Simulation summary

monoclinic Cu₂ZnGeSeS₂Te (Cm) was studied in HSE06 (remark: doubtful: it includes the strain energy of another functional's geometry), where its mixing enthalpy with respect to Cm Cu₂ZnGeS₃Te and Cm Cu₂ZnGeSe₃Te equals 8.956 meV atom⁻¹.